Calculated properties

Calculations on a wurtzite-structured Al0.67Sc0.33N(0001) thin film with ruthenium (0001) top and bottom electrodes shorted together (8 cation planes thick, ordered alloy with zigzag chains of the rarer cation, hcp Ru strained to fit the film, abrupt single-domain model, with 2/3 N added for each outermost cation at its top interface, polarized toward the top interface) with PBEsol on r2SCAN+rVV10 geometries (remark: not checked against measurements) yield an electron barrier shift ΔΦe at the upper interface (nonstoichiometric minus stoichiometric) of 0.33 eV.
With RPBE on r2SCAN+rVV10 geometries, we obtain for a tetragonal PbTiO3(001) film (space group P4mm) between two short-circuited RuO2-terminated SrRuO3(001) electrodes (17 cation planes thick, PbO-terminated, cubic perovskite SrRuO3 electrodes strained to the film, abrupt single-domain model, with Ca replacing all outermost cations at the top interface, P pointing toward the top interface) (remark: not checked against measurements; sensitive to spin; a band edge is near the Fermi level in r2SCAN+rVV10, so carriers may spill into the film; a band edge is near the Fermi level in r2SCAN+rVV10, so carriers may spill into the film in the reference capacitor) an electron barrier shift ΔΦe at the upper interface (nonstoichiometric minus stoichiometric) of 0.00 eV.
Calculations on a short-circuited TiN(111)/ZrO2(001)/TiN(111) capacitor with a polar Pca2_1 film and Ti-terminated electrodes (8 cation planes thick, rock-salt TiN strained to fit the film, abrupt single-domain model, polarization counted from cubic fluorite, with 1 O removed for each outermost cation at its top interface, polarized toward the top interface) with RPBE on r2SCAN+rVV10 geometries (remark: not checked against measurements; a band edge is near the Fermi level in r2SCAN+rVV10, so carriers may spill into the film; electrons in the film probably pin an interface's barrier; the film became distorted at an interface; a band edge is near the Fermi level in r2SCAN+rVV10, so carriers may spill into the film in the reference capacitor; electrons in the film probably pin an interface's barrier in the reference capacitor) yield an electron barrier shift ΔΦe at the upper interface (nonstoichiometric minus stoichiometric) of -0.11 eV.
With r2SCAN+rVV10, we obtain for a shorted capacitor of wurtzite Al0.67Sc0.33N (0001) between Mo(110) electrodes (8 cation planes thick, ordered alloy with zigzag chains of the rarer cation, bcc Mo strained to fit the film, abrupt single-domain model, with 1/3 N removed and 1/3 O added for each outermost cation at its top interface, polarized away from the top interface) (remark: not checked against measurements) an electron barrier shift ΔΦe at the upper interface (nonstoichiometric minus stoichiometric) of 0.00 eV.
Calculations on a shorted capacitor of polar (Pca21) Hf0.5Zr0.5O2 (001) between O-ended RuO2(100) electrodes (8 cation planes thick, ordered alloy, rutile RuO2 strained to fit the film, abrupt single-domain model, polarization counted from cubic fluorite, with 1 O removed for each outermost cation at its top interface, polarized away from the top interface) with PBEsol on r2SCAN+rVV10 geometries (remark: not checked against measurements; an electrode reconstructed; sensitive to spin; sensitive to spin in the reference capacitor; the reference film became distorted at an interface) yield an electron barrier shift ΔΦe at the upper interface (nonstoichiometric minus stoichiometric) of -1.32 eV.
Calculations on a short-circuited W(110)/HfO2(001)/W(110) capacitor with a polar Pca2_1 film (8 cation planes thick, bcc W strained to fit the film, abrupt single-domain model, polarization counted from cubic fluorite, with 1/2 N added for each outermost cation at its top interface, polarized toward the top interface) with TASK on r2SCAN+rVV10 geometries (remark: not checked against measurements) yield an electron barrier shift ΔΦe at the upper interface (nonstoichiometric minus stoichiometric) of -0.41 eV.
Calculations on a shorted capacitor of polar (Pca21) Hf0.5Zr0.5O2 (001) between Mo(110) electrodes (8 cation planes thick, ordered alloy, bcc Mo strained to fit the film, abrupt single-domain model, polarization counted from cubic fluorite, with Mo in place of all the outermost cations and 1 O added for each outermost cation at its top interface, polarized toward the top interface) with TASK on r2SCAN+rVV10 geometries (remark: not checked against measurements) yield an electron barrier shift ΔΦe at the upper interface (nonstoichiometric minus stoichiometric) of 1.01 eV.